{"compound": "LaNbO4", "space_group": "I41/a", "method": "SevenNet-l3i5 (machine-learned potential)", "remark": "doubtful: the cell is unstable against strain in DFT", "polycrystalline shear modulus in the Voigt-Reuss-Hill approximation [GPa]": 20.26, "E_VRH [GPa]": 57.14, "c11 [GPa]": 169.5, "c12 [GPa]": 103.4, "c13 [GPa]": 68.54, "c33 [GPa]": 144.3}
{"compound": "Mn₂FeCo", "space_group": "I4/mmm", "method": "MACE-MPA-0 (machine-learned potential)", "polycrystalline shear modulus in the Voigt-Reuss-Hill approximation [GPa]": 95.15, "E_VRH [GPa]": 218.3, "c11 [GPa]": 154.0, "c12 [GPa]": 52.98, "c13 [GPa]": 81.77, "c33 [GPa]": 212.7}
{"compound": "K₂Na₂OBr₂", "space_group": "I4/mmm", "method": "PBEsol", "polycrystalline shear modulus in the Voigt-Reuss-Hill approximation [GPa]": 9.67, "E_VRH [GPa]": 24.86, "c11 [GPa]": 37.77, "c12 [GPa]": 2.16, "c13 [GPa]": 12.48, "c33 [GPa]": 50.30}
{"compound": "RhPtPd₂Ga₂", "space_group": "Pmc2₁", "method": "PET-MAD-S 1.6 (machine-learned potential)", "polycrystalline shear modulus in the Voigt-Reuss-Hill approximation [GPa]": 58.90, "E_VRH [GPa]": 158.4, "polycrystalline Poisson's ratio ν (Hill average)": 0.345, "longitudinal acoustic velocity (polycrystalline average) [km s⁻¹]": 4.465, "polycrystalline transverse sound velocity [km s⁻¹]": 2.173, "Debye temperature (elastic) [K]": 298.6}
{"compound": "Ti₃VPd₈", "space_group": "C2/m", "method": "SevenNet-0 (machine-learned potential)", "polycrystalline shear modulus in the Voigt-Reuss-Hill approximation [GPa]": 34.70, "E_VRH [GPa]": 97.29, "frequency of the highest optical mode at Γ in the computed cell [cm^-1]": 189.1, "energy of mixing ΔE_mix (reference states: VPd₂ and TiPd₂, both in space group Immm) [meV atom⁻¹]": -14.38, "polycrystalline Poisson's ratio ν (Hill average)": 0.402, "longitudinal acoustic velocity (polycrystalline average) [km s⁻¹]": 4.732}
{"compound": "Sr2Ga3", "space_group": "Cmcm", "method": "MACE-MPA-0 (machine-learned potential)", "polycrystalline shear modulus in the Voigt-Reuss-Hill approximation [GPa]": 23.02, "E_VRH [GPa]": 56.29, "polycrystalline Poisson's ratio ν (Hill average)": 0.223, "longitudinal acoustic velocity (polycrystalline average) [km s⁻¹]": 3.786, "polycrystalline transverse sound velocity [km s⁻¹]": 2.261, "Debye temperature (elastic) [K]": 244.3}
{"compound": "Ta₃Nb₂V₂N₇", "space_group": "P3m1", "method": "PET-OMat-S (machine-learned potential)", "polycrystalline shear modulus in the Voigt-Reuss-Hill approximation [GPa]": 210.0, "E_VRH [GPa]": 516.8, "c11 [GPa]": 600.3, "c12 [GPa]": 171.2, "c13 [GPa]": 149.3, "c33 [GPa]": 748.1}
{"compound": "Ti3Fe5RuGe3", "space_group": "Imm2", "method": "PET-OMat-S+D3(BJ) (machine-learned potential)", "polycrystalline shear modulus in the Voigt-Reuss-Hill approximation [GPa]": 134.1, "E_VRH [GPa]": 335.2, "frequency of the highest optical mode at Γ in the computed cell [cm^-1]": 330.6, "polycrystalline Poisson's ratio ν (Hill average)": 0.250, "longitudinal acoustic velocity (polycrystalline average) [km s⁻¹]": 6.870, "polycrystalline transverse sound velocity [km s⁻¹]": 3.967}
{"compound": "In₃AlP₂SbAs", "space_group": "Cm", "method": "PBEsol", "polycrystalline shear modulus in the Voigt-Reuss-Hill approximation [GPa]": 29.06, "E_VRH [GPa]": 75.09, "frequency of the highest optical mode at Γ in the computed cell [cm^-1]": 372.5, "energy of mixing ΔE_mix (reference states: In₃AlP₂As₂ and In₃AlP₂Sb₂, both in space group Cmm2) [meV atom⁻¹]": 8.582, "polycrystalline Poisson's ratio ν (Hill average)": 0.292, "calculated Vickers hardness (empirical relation) [GPa]": 4.388}
{"compound": "Ba₂CaTaO₆", "space_group": "C2/m", "method": "SevenNet-l3i5 (machine-learned potential)", "polycrystalline shear modulus in the Voigt-Reuss-Hill approximation [GPa]": 39.48, "E_VRH [GPa]": 105.4, "polycrystalline Poisson's ratio ν (Hill average)": 0.334, "longitudinal acoustic velocity (polycrystalline average) [km s⁻¹]": 5.057, "polycrystalline transverse sound velocity [km s⁻¹]": 2.523, "Debye temperature (elastic) [K]": 335.6}
{"compound": "BaMnP₂Se₈", "space_group": "P3̄", "method": "PBEsol", "polycrystalline shear modulus in the Voigt-Reuss-Hill approximation [GPa]": 23.14, "E_VRH [GPa]": 55.75, "c11 [GPa]": 74.65, "c12 [GPa]": 15.68, "c13 [GPa]": 15.27, "c33 [GPa]": 47.43}
{"compound": "In₆Al₂PtO₈", "space_group": "Fm3̄m", "method": "HISS+SOC", "polycrystalline shear modulus in the Voigt-Reuss-Hill approximation [GPa]": 70.22, "E_VRH [GPa]": 184.0, "c11 [GPa]": 294.8, "c12 [GPa]": 94.62, "c44 [GPa]": 55.22, "frequency of the highest optical mode at Γ in the computed cell [cm^-1]": 663.7}
{"compound": "Ni₃AgSn₃", "space_group": "Cm", "method": "PET-OMat-S (machine-learned potential)", "polycrystalline shear modulus in the Voigt-Reuss-Hill approximation [GPa]": 30.44, "E_VRH [GPa]": 82.66, "polycrystalline Poisson's ratio ν (Hill average)": 0.358, "longitudinal acoustic velocity (polycrystalline average) [km s⁻¹]": 3.995, "polycrystalline transverse sound velocity [km s⁻¹]": 1.880, "Debye temperature (elastic) [K]": 242.0}
{"compound": "K₂NaInI₄", "space_group": "P2/m", "method": "SevenNet-l3i5 (machine-learned potential)", "polycrystalline shear modulus in the Voigt-Reuss-Hill approximation [GPa]": 4.20, "E_VRH [GPa]": 11.30, "polycrystalline Poisson's ratio ν (Hill average)": 0.346}
{"compound": "Mg₂AgInSe₄", "space_group": "I4̄2m", "method": "optB88-vdW", "polycrystalline shear modulus in the Voigt-Reuss-Hill approximation [GPa]": 13.09, "E_VRH [GPa]": 35.97, "c11 [GPa]": 59.46, "c12 [GPa]": 44.91, "c13 [GPa]": 41.71, "c33 [GPa]": 54.34}
{"compound": "CsAg₃Te₂", "space_group": "C2/m", "method": "MACE-MPA-0 (machine-learned potential)", "remark": "doubtful: it relaxed to a cell whose proportions differ from the given one's by over 8%", "polycrystalline shear modulus in the Voigt-Reuss-Hill approximation [GPa]": 6.22, "E_VRH [GPa]": 15.97, "c11 [GPa]": 22.30, "c12 [GPa]": 7.22, "c13 [GPa]": 9.19, "c33 [GPa]": 15.99}
{"compound": "Pd₉SnPb₂", "space_group": "P3̄m1", "method": "MACE-MPA-0 (machine-learned potential)", "polycrystalline shear modulus in the Voigt-Reuss-Hill approximation [GPa]": 50.00, "E_VRH [GPa]": 134.1, "frequency of the highest optical mode at Γ in the computed cell [cm^-1]": 174.4, "energy of mixing ΔE_mix (reference states: Pd₃Sn and Pd₃Pb, both in space group Pm3̄m) [meV atom⁻¹]": -0.620, "polycrystalline Poisson's ratio ν (Hill average)": 0.341, "longitudinal acoustic velocity (polycrystalline average) [km s⁻¹]": 4.160}
{"compound": "Mg₆ZnIn₂", "space_group": "P6̄2m", "method": "PET-OMat-S (machine-learned potential)", "polycrystalline shear modulus in the Voigt-Reuss-Hill approximation [GPa]": 21.10, "E_VRH [GPa]": 54.46, "c11 [GPa]": 80.89, "c12 [GPa]": 32.42, "c13 [GPa]": 23.95, "c33 [GPa]": 70.08}
{"compound": "Ba₂SrIn₂P₄", "space_group": "C2/m", "method": "MACE-MPA-0+D3(BJ) (machine-learned potential)", "polycrystalline shear modulus in the Voigt-Reuss-Hill approximation [GPa]": 23.18, "E_VRH [GPa]": 59.66, "frequency of the highest optical mode at Γ in the computed cell [cm^-1]": 298.0, "polycrystalline Poisson's ratio ν (Hill average)": 0.287, "longitudinal acoustic velocity (polycrystalline average) [km s⁻¹]": 4.028, "polycrystalline transverse sound velocity [km s⁻¹]": 2.201}
{"compound": "Rb₃LuF₆", "space_group": "C2/m", "method": "PET-MAD-S 1.6 (machine-learned potential)", "polycrystalline shear modulus in the Voigt-Reuss-Hill approximation [GPa]": 9.44, "E_VRH [GPa]": 25.92, "polycrystalline Poisson's ratio ν (Hill average)": 0.372, "longitudinal acoustic velocity (polycrystalline average) [km s⁻¹]": 3.213, "polycrystalline transverse sound velocity [km s⁻¹]": 1.450, "Debye temperature (elastic) [K]": 178.9}
{"compound": "IrPt₃Sb₈", "space_group": "R3̄", "method": "PBEsol", "polycrystalline shear modulus in the Voigt-Reuss-Hill approximation [GPa]": 51.87, "E_VRH [GPa]": 136.7, "c11 [GPa]": 192.0, "c12 [GPa]": 86.66, "c13 [GPa]": 98.48, "c33 [GPa]": 173.7}
{"compound": "Mg₈Au₃Sn₂", "space_group": "Cmmm", "method": "MACE-MPA-0 (machine-learned potential)", "polycrystalline shear modulus in the Voigt-Reuss-Hill approximation [GPa]": 20.64, "E_VRH [GPa]": 53.93, "polycrystalline Poisson's ratio ν (Hill average)": 0.306, "longitudinal acoustic velocity (polycrystalline average) [km s⁻¹]": 3.607, "polycrystalline transverse sound velocity [km s⁻¹]": 1.905, "Debye temperature (elastic) [K]": 223.1}
{"compound": "YScN2", "space_group": "C2/m", "method": "PBEsol", "polycrystalline shear modulus in the Voigt-Reuss-Hill approximation [GPa]": 139.5, "E_VRH [GPa]": 335.3, "polycrystalline Poisson's ratio ν (Hill average)": 0.202, "longitudinal acoustic velocity (polycrystalline average) [km s⁻¹]": 8.418, "polycrystalline transverse sound velocity [km s⁻¹]": 5.145, "Debye temperature (elastic) [K]": 723.9}
{"compound": "Ag₃Cu₃Pt", "space_group": "Cmcm", "method": "EAM (force field)", "polycrystalline shear modulus in the Voigt-Reuss-Hill approximation [GPa]": 35.15, "E_VRH [GPa]": 94.91, "frequency of the highest optical mode at Γ in the computed cell [cm^-1]": 242.6, "energy of mixing ΔE_mix (reference states: Ag₃Cu₄ and Ag₃Pt₄, both in space group I4/mmm) [meV atom⁻¹]": 16.09, "polycrystalline Poisson's ratio ν (Hill average)": 0.350, "longitudinal acoustic velocity (polycrystalline average) [km s⁻¹]": 3.605}